When the (010) face of ZnTiO3 (zinc metatitanate) [Cmc21] (6.8 Å film) is calculated with HISS, the electron affinity is 3.18 eV.

When the (110) surface of BaCaCdAsBi [Cmc21] (8.9 Å film) is calculated with HSE06, the electron affinity is 2.36 eV.

We ran PBEsol on the (010) face of Au2 I4 Rb1 Tl1 [I222] (4.3 Å film) and found that its electron affinity is 2.90 eV.

We ran WC on the (100) face of Cu2 Hf1 S2 Se1 [C2/m] (9.2 Å film) and found that its electron affinity is 3.82 eV.

We ran TASK on the (001) face of Bi1 Li9 Sb2 [Immm] (6.9 Å film) and found that its electron affinity is 2.20 eV.

When the (001) face of Ag1 Sc1 Se2 [P212121] (13.1 Å film) is calculated with optPBE-vdW, the electron affinity is 5.10 eV.

We ran rMS-RPBEl on the (010) face of As1 Li1 Rb2 [Cmcm] (16.4 Å film) and found that its electron affinity is 1.92 eV.

We ran HISS on a sheet of NiBi2F8 [C2/m] (2 layers) (remark: not the ground state) and found that its electron affinity is 3.52 eV.

We ran PBEsol on the (11-20) face of As2 Au1 Ba2 Cu1 [P-6m2] (6.6 Å film) and found that its electron affinity is 3.48 eV.

When the (11-20) face of S3 Sn1 Sr1 [R-3] (10.2 Å film) is calculated with HSEsol, the electron affinity is 4.56 eV.

We ran LDA on a 2D form of Bi2 S2 Te1 [R3m] (1 layer) (remark: doubtful) and found that its electron affinity is 5.51 eV.

We ran MS0 on a 2D form of Bi2 Ge2 Se5 [P-3m1] (1 layer) and found that its electron affinity is 4.71 eV.

We ran LAK on the (100) face of As5 B4 Ga1 [Imm2] (3.5 Å film) and found that its electron affinity is 3.95 eV.

We ran rVV10 on a 2D form of Mo1 Te4 W1 [Cmm2] (1 layer) and found that its electron affinity is 3.90 eV.

When the (010) face of Cs2 Ge3 Te5 [C2/m] (4.3 Å film) is calculated with r2SCAN, the electron affinity is 3.60 eV.

When the (110) surface of InCu3O2 [Cmce] (9.2 Å film) is calculated with HSEsol, the electron affinity is 3.95 eV.